Simulation summary

zinc-blende AlP [F-43m], neutral Al vacancy, 54-atom cell, P-rich; vdW-DF-C09 (remark: doubtful: it includes the strain energy of another functional's geometry); defect formation energy: 3.8 eV